First-principles data

Crystal; Space group; Case; Method; Remark; Highest phonon wavenumber at q = 0 (without LO–TO splitting) [cm⁻¹]
MgHfTiAg; P4mm; -; PBEsol; without LO-TO splitting; 253
potassium lutetium telluride KLuTe4; P4/nbm, tetragonal; -; PBEsol; without LO-TO splitting; 163
barium zinc lead silicide Ba3Zn2Pb2Si2; Cm, monoclinic; -; MACE-MPA-0 (machine-learned potential); without LO-TO splitting; 275
Cs6BiSbS6; R3m, rhombohedral; -; PBEsol; without LO-TO splitting; 335
Ge5C3; P-43m, cubic; -; LDA; without LO-TO splitting; 618
CdZn5S5Se; P3m1, trigonal; -; r2SCAN; without LO-TO splitting; 346
cobalt rhodium bismuth sulfide CoRh3Bi4S4; R3, rhombohedral; -; PET-OMat-S (machine-learned potential); without LO-TO splitting; 300
Co-Ni compound Co5Ni7; Cmmm, orthorhombic; -; EAM (force field); without LO-TO splitting; 319
C2H6Zn; P2_1/c, monoclinic; external pressure of 8 GPa; LDA; without LO-TO splitting; 3075
Mn-Fe compound Mn5Fe; Amm2, orthorhombic; -; MACE-MPA-0 (machine-learned potential); without LO-TO splitting; 240
ordered SrCuCrTe0.5S2.5; Pm, monoclinic; -; PBEsol; without LO-TO splitting; 319
Ba-Ga-Bi compound Ba2GaBi2; Cmc2_1, orthorhombic; -; PET-MAD-S 1.6 (machine-learned potential); without LO-TO splitting; 134
Nb-Mo-Ni compound Nb4Mo3Ni2; P-3m1, trigonal; -; PBEsol; without LO-TO splitting; 229
Sc2SSe2; R3m, rhombohedral; -; SevenNet-l3i5+D3(BJ) (machine-learned potential); without LO-TO splitting; 321
Ti-V-Mo-Ni compound Ti3V3MoNi; R-3, rhombohedral; -; MACE-MPA-0 (machine-learned potential); without LO-TO splitting; 223
Ti-Co-Cu compound Ti6CoCu; I4/mmm, tetragonal; -; SevenNet-l3i5 (machine-learned potential); without LO-TO splitting; 202
V-Pt-Pd-Cu compound VPtPdCu; F-43m, cubic; -; MACE-MPA-0 (machine-learned potential); without LO-TO splitting; 171
La2Cr2CSi2; I4/mmm, tetragonal; -; HSE06; without LO-TO splitting; 507
C14H10Al2Cl4O4; P-1; -; rVV10; without LO-TO splitting; 3130
Co-Pt-Ni compound Co4Pt4Ni; I4/mmm, tetragonal; -; SevenNet-0 (machine-learned potential); without LO-TO splitting; 204
C2H10N2O5; P2_12_12, orthorhombic; external pressure of 2 GPa; HSE06+D3(BJ); without LO-TO splitting; 3407
lead cadmium tin selenide Pb6CdSnSe8; P2/m, monoclinic; -; SevenNet-0 (machine-learned potential); without LO-TO splitting; 145
zirconium chromium germanide ZrCr6Ge6; P6/mmm, hexagonal; -; PET-OMat-S (machine-learned potential); without LO-TO splitting; 328
Na2MgH4; I4/mmm; -; PBEsol; "doubtful; without LO-TO splitting"; 1491
Cd5SnSTeSe4; Cm, monoclinic; -; MACE-MPA-0 (machine-learned potential); without LO-TO splitting; 185
Y-Ru-Ir compound YRuIr; Imma, orthorhombic; -; PET-MAD-S 1.6 (machine-learned potential); without LO-TO splitting; 229
cesium rubidium rhenium oxide CsRbReO4; I-4, tetragonal; -; CHGNet 0.3.0+D3(BJ) (machine-learned potential); without LO-TO splitting; 857
La-Co-Pd compound La6Co2Pd; P-31m, trigonal; -; PBEsol; without LO-TO splitting; 152
C14H16Ag2N6O8; P-1, triclinic; external pressure of 2 GPa; rVV10; without LO-TO splitting; 3157
HgF; I4/mmm; at 0.5 GPa; PET-OMat-S+D3(BJ) (machine-learned potential); without LO-TO splitting; 324
C4H5N3O2; P1, triclinic; -; HSE06+D3(BJ); without LO-TO splitting; 3265
Tl6AlGaPtO8; F-43m, cubic; -; MACE-MPA-0 (machine-learned potential); without LO-TO splitting; 556